First-principles data

* 3C-SiC (F-43m), interstitial N, 3C polytype, charge +2, spin 1/2, about C2v symmetry, nucleus: N with 1 C at 1.26 Å and 2 Si at 1.85 Å, part of the defect and with the most spin: r²SCAN on HSE06 geometries ¹⁴N quadrupole coupling constant e²qQ/h 1.88 MHz, Voronoi atomic spin population ρ 0.474 electrons